DFT results

With RPBE-D3//r²SCAN+rVV10, we obtain for AlMe2Cl adsorbed on α-quartz SiO2(0001) with 9.7 F per nm² (coverage 0.70 per nm², reacted: split into AlCH3FCl (with F from the surface, on F) and CH3 (on Si), 1 Al-C bond opened) (remark: not checked against measurements; counts from the monomer, though the vapour can be largely dimers; other products may be lower) a reactive chemisorption energy, gas-phase reference (negative = exothermic) of -1.12 eV. Calculations on W(CO)₆ adsorbed on the clean Ru(0001) surface (coverage 0.99 per nm², reacted: split into WC5O5 (on Ru) and CO (on Ru), 1 W-C bond opened) with r²SCAN+rVV10 (remark: this method missed its lab check; other products may be lower) yield a reactive chemisorption energy, gas-phase reference (negative = exothermic) of -4.45 eV. Calculations on Ti(OMe)4 adsorbed on Si(100)-(2×1), with one OH and one H on each dimer, and every OH on the same side of the row (coverage 0.85 per nm², reacted: TiC4H13O5 (with OH from the surface, on Si)) with HSE06-D3//r²SCAN+rVV10 (remark: not checked against measurements; counts from the monomer, though the vapour can be largely dimers; other products may be lower) yield a reactive chemisorption energy, gas-phase reference (negative = exothermic) of -1.06 eV. Calculations on Zr(NMe2)4 adsorbed on hydroxylated anatase TiO2(001), with 4.7 terminal OH per nm² (coverage 0.78 per nm², reacted: ZrC8H26N4 (with H2 from the surface, on O)) with HSE06-D3//r²SCAN+rVV10 (remark: not checked against measurements; the real surface's reconstruction is left out; other products may be lower) yield a reactive chemisorption energy, gas-phase reference (negative = exothermic) of -3.73 eV. Calculations on MoO₂Cl₂ adsorbed on amorphous HfO₂ with 6.7 F per nm² (coverage 0.84 per nm², reacted: split into MoO2Cl (on Hf and O) and Cl (on Hf), 1 Mo-Cl bond opened) with r²SCAN+rVV10 (remark: not checked against measurements; one small patch, and a learned potential made the glass; the surface is metastable, as it has a lower form; other products may be lower) yield a reactive chemisorption energy, gas-phase reference (negative = exothermic) of -1.67 eV. Calculations on ZnMe2 adsorbed on bare α-Al2O3(0001) (coverage 0.73 per nm², reacted: split into ZnCH3 (on O) and CH3 (on Al), 1 Zn-C bond opened) with rev-vdW-DF2//r²SCAN+rVV10 (remark: not checked against measurements; other products may be lower) yield a reactive chemisorption energy, gas-phase reference (negative = exothermic) of -1.77 eV. With r²SCAN+rVV10, we obtain for H2O adsorbed on bare β-Si3N4(0001) (coverage 0.67 per nm², reacted: split into OH (on Si) and H (on N), 1 O-H bond opened) (remark: not checked against measurements; the surface is metastable, as it has a lower form; other products may be lower) a reactive chemisorption energy, gas-phase reference (negative = exothermic) of -4.14 eV.